rock-salt BiLu | LDA | energy of formation: -0.8 eV per atom
Ga3Al5Co6 (#6), Pm ordering, 58% unlike pairs | PBEsol | energy of formation: -0.4 eV per atom
Co4NbMn (#216) | PBEsol | energy of formation: -0.1 eV per atom
In5P2Bi2Sb (#5) | SG4 | energy of formation: 0.0 eV per atom